First-principles data

tetragonal intermetallic Hf3NbRu2 (I-4m2) by PBEsol -> bulk modulus 176 GPa
orthorhombic intermetallic Nb11Cu (Immm) by SevenNet-0 (machine-learned potential) -> lowest optical phonon at the zone centre (negative if imaginary) 66.31 cm⁻¹
hexagonal tantalum titanium carbide TaTiC2 (P-6m2) by r2SCAN -> density 9.587 g/cm³, mean distance to the nearest neighbour 2.164 Å, lattice constant a 4.892 Å, lattice constant c 6.339 Å, mean distance from the Ti site to its 6 nearest neighbours 2.114 Å
trigonal ZrTi2SSe5 (P3m1) by HSE06 (remark: doubtful) -> computed band gap 0.4 eV